Computed values

r²SCAN run on coesite (SiO2) (space group C2/c, #15) finished: energy release (−ΔE) for reaction with water ice = 0.00 eV per molecule, first-step mass uptake from ice = 0.00 %
r2SCANh, of the electrons alone, at long wavelengths run on yttrium titanium tantalum oxide (YTiTaO6) (space group P3, #143) finished: optical anisotropy Δn = 0.253, refractive index (RI) = 2.091
r2SCAN+U run on NiAs2O6 (space group P-31m, #162), temperature: 300 finished: four-phonon contribution to the total scattering rate of heat-carrying phonons at 300 K (BTE, r2SCAN+U) = 3.8 %, thermal-conductivity-weighted median phonon mean free path Λ50 at 300 K (Boltzmann transport, r2SCAN with Hubbard U) = 60.1 nm
r²SCAN run on zirconium beryllium boride (Zr3BeB5) (space group P-62m, #189), (30-32) surface finished: surface energy σ = 3.10 J m⁻²
r²SCAN run on cobalt platinum oxide (CoPt3O6) (space group P2_1/m, #11) finished: modulus of rigidity = 45 GPa, tensile modulus = 111 GPa
r2SCAN+U run on thallium molybdenum fluoride (Tl3MoF6) (space group R-3, #148) finished: crystal density = 7.12 g/cm³, decomposition energy (negative if stable) = -7 meV per atom
r2SCAN+D4 run on bismuth telluride (Bi2Te) (space group P-3m1, #164) finished: E_form = -0.08 eV atom⁻¹
r²SCAN run on cristobalite-type BPO4 (space group I-4, #82), (1 0 0) surface finished: surface energy σ = 0.81 J m⁻²
r2SCAN+D4 run on BiScAlTe3 (space group P-3m1) finished: magnetization M = 0.00 μB/atom
r2SCAN+U run on copper magnesium oxide (CuMg3O4) (space group I4/mcm, #140) finished: average volume per atom = 9.3 Å³ per atom
r²SCAN run on calcium yttrium oxide (Ca3YO4) (space group Pm-3m, #221), (1 0 0) surface finished: surface energy σ = 0.70 J m⁻²
r2SCAN+rVV10 run on NbSiTe (space group P4/nmm, #129) finished: average volume per atom = 21.0 Å³ per atom
r²SCAN run on TiAl3 (space group I4/mmm), (116) surface finished: surface energy σ = 1.67 J m⁻²
r²SCAN run on platinum tin oxide (Pt2SnO6) (space group P2_1/c, #14), (1 0 -1) surface finished: surface energy σ = 1.84 J m⁻²
r²SCAN run on AuCu3-type ScGa3 finished: electron-phonon resistivity at 300 K = 12.6 μΩ cm
optB86b-vdW run on PtGe2 (space group Cmce) finished: crystal density = 10.74 g/cm³, decomposition energy (negative if stable) = 24 meV per atom, total density of states (TDOS) at EF = 0.22 per eV per atom